formula  case  method  remark  result
Si vacancy near the interface of HfO2/SiO2 on Si0.5Ge0.5(001) pseudomorphically strained to Si  7.4 Å into the Si0.5Ge0.5 from interface 1, the upper (001) face of Si0.5Ge0.5 against SiO2, at a site bonded to 4 Si  HSE06  one site in one model; a metastable level; a nearby site is lower; a lower state of another sort isn't counted; not converged with the cell's size; this method missed its lab check  vertical level above valence band of Si0.5Ge0.5 (charge 0 to -1) 0.31 eV; relaxation energy after the vertical transition (charge 0 to -1) 0.18 eV; vertical level above valence band of Si0.5Ge0.5 (charge -1 to 0) -0.06 eV; relaxation energy after the vertical transition (charge -1 to 0) 0.18 eV; mass-weighted displacement ΔQ between the charge states (0/-1) 2.8 amu^½ Å
H_i near the SiO2/Si0.5Ge0.5(001) interface, Si0.5Ge0.5 strained to Si  0.9 Å into the amorphous SiO2 from interface 2, bonded to 1 O at charge +1, bonded to 1 Si at charge -1  HSE06  one site in one model; its rebonding leaves an atom further out short of a bond; this method missed its lab check; includes rebonding  vertical level above valence band of Si0.5Ge0.5 (charge 0 to +1) -0.14 eV; relaxation energy after the vertical transition (charge 0 to +1) 0.44 eV; mass-weighted displacement ΔQ between the charge states (+1/0) 7.7 amu^½ Å